Calculated properties

DFT (LDA) run on MoWS₄ [R3m, no. 160], neutral tungsten-site vacancy, 24-atom simulation cell, with respect to the elemental phases (remark: doubtful: it includes the strain energy of another functional's geometry) finished: defect formation enthalpy ΔH_f = 6.6 eV
PBE+D3(BJ) run on MoW₂NbS₈ [P3m1, no. 156], neutral niobium on the tungsten site (site 2 of 2), 36-atom simulation cell, with respect to the elemental phases finished: defect formation enthalpy ΔH_f = -0.7 eV
DFT (r2SCAN) run on SnPbS₂ [Amm2, no. 38], neutral lead on the sulfur site (5-fold site), 24-atom simulation cell, with respect to the elemental phases finished: defect formation enthalpy ΔH_f = 2.8 eV
AM05 run on germanium(II) sulfide [R3m, no. 160], neutral germanium-site vacancy, supercell of 32 atoms, under germanium-rich conditions (remark: doubtful: it includes the strain energy of another functional's geometry) finished: defect formation enthalpy ΔH_f = 0.4 eV
DFT (r2SCAN) run on Al₈CuPtW₂ [P4/mmm, no. 123], neutral platinum on the aluminum site, 24-atom simulation cell, with respect to the elemental phases finished: defect formation enthalpy ΔH_f = 1.0 eV
DFT (PBEsol) run on Al₈As₇Sb [Pm, no. 6], neutral hydrogen interstitial, 32-atom simulation cell, with respect to the elemental phases finished: defect formation enthalpy ΔH_f = 1.6 eV
DFT (r2SCAN) run on 1T-PtSSe, neutral platinum-site vacancy, 27-atom simulation cell, with respect to the elemental phases (remark: doubtful: it includes the strain energy of another functional's geometry) finished: defect formation enthalpy ΔH_f = 2.5 eV
PET-MAD-S 1.6 (machine-learned potential) run on MoWTi₂Si₄ [Pmm2, no. 25], neutral tungsten on the titanium site (next to 4 Mo, 6 Si and 2 Ti), 32-atom simulation cell, with respect to the elemental phases finished: defect formation enthalpy ΔH_f = 1.2 eV
DFT (PBEsol) run on CoScTe [P-43m, no. 215], neutral cobalt-site vacancy, 24-atom simulation cell, with respect to the elemental phases finished: defect formation enthalpy ΔH_f = 0.4 eV
DFT (PBEsol) run on hcp Al [P63/mmc], neutral Al vacancy, 48-atom cell, from the pure elements finished: defect formation enthalpy ΔH_f = 0.6 eV; vs experiment: Al (phase not stated): vacancy formation energy = 0.66 eV (monovacancy formation enthalpy, positron annihilation)
PBE+D3(BJ) run on Mg3ZnO4 [Pm], neutral O vacancy (site 2 of 4), 32-atom cell, from the pure elements (remark: doubtful: it includes the strain energy of another functional's geometry) finished: defect formation enthalpy ΔH_f = 5.5 eV
SevenNet-0 (machine-learned potential) run on Si₂CGe [R3m, no. 160], neutral silicon on the germanium site, 28-atom simulation cell, with respect to the elemental phases finished: defect formation enthalpy ΔH_f = -0.6 eV
MACE-MPA-0 (machine-learned potential) run on Sc₂SeTe₂ [P-6m2, no. 187], neutral native scandium interstitial, 35-atom simulation cell, with respect to the elemental phases finished: defect formation enthalpy ΔH_f = -1.4 eV
DFT (PBEsol) run on Pt₂SSe₃ [Cm, no. 8], neutral sulfur on the platinum site (next to 2 S and 4 Se), 36-atom simulation cell, with respect to the elemental phases (remark: doubtful: it includes the strain energy of another functional's geometry) finished: defect formation enthalpy ΔH_f = 1.7 eV
WC run on Tl4CdOCl4 [I4/mmm], neutral Tl vacancy, 30-atom cell, from the pure elements (remark: doubtful: it includes the strain energy of another functional's geometry) finished: defect formation enthalpy ΔH_f = 1.9 eV
DFT (PBE) run on AlAuPt₁₀P₂ [Pmmm, no. 47], neutral phosphorus-site vacancy, 28-atom simulation cell, with respect to the elemental phases finished: defect formation enthalpy ΔH_f = 2.8 eV
DFT (r2SCAN) run on Sn₆Ge₃Si₅ [P1, no. 1], neutral tin-site vacancy (site 6 of 6), 28-atom simulation cell, with respect to the elemental phases finished: defect formation enthalpy ΔH_f = 1.3 eV
PET-MAD-S 1.6 (machine-learned potential) run on Ti2WAl9 [P4/mmm], neutral W-on-Al antisite (site 3 of 4), 24-atom cell, from the pure elements finished: defect formation enthalpy ΔH_f = 0.4 eV
PET-OMat-S (machine-learned potential) run on GeSi₂N₄ [Pm, no. 6], neutral nitrogen-site vacancy (site 2 of 8), 28-atom simulation cell, with respect to the elemental phases finished: defect formation enthalpy ΔH_f = 3.6 eV
DFT (LDA) run on SnSiO₄ [Cmmm, no. 65], neutral silicon on the tin site, 24-atom simulation cell, with respect to the elemental phases (remark: doubtful: it includes the strain energy of another functional's geometry) finished: defect formation enthalpy ΔH_f = -2.3 eV
vdW-DF run on stishovite (SiO2) [P42/mnm], neutral F interstitial, under +1.2% of biaxial strain in the (001) plane, 24-atom cell, Si-rich (remark: doubtful: it includes the strain energy of another functional's geometry) finished: defect formation enthalpy ΔH_f = 5.2 eV
DFT (r2SCAN) run on pucherite (bismuth vanadium tetraoxide), neutral oxygen-site vacancy (2-fold site), 48-atom simulation cell, with respect to the elemental phases (remark: doubtful: it includes the strain energy of another functional's geometry) finished: defect formation enthalpy ΔH_f = 4.0 eV
DFT (PBEsol) run on Nb₂TaCN₂ [Immm, no. 71], neutral carbon-site vacancy, 30-atom simulation cell, with respect to the elemental phases finished: defect formation enthalpy ΔH_f = 0.5 eV
DFT (r2SCAN) run on Ba3TaTi2O9 [P-3m1], neutral O vacancy (next to 1 Ta and 1 Ti), 30-atom cell, from the pure elements finished: defect formation enthalpy ΔH_f = 6.7 eV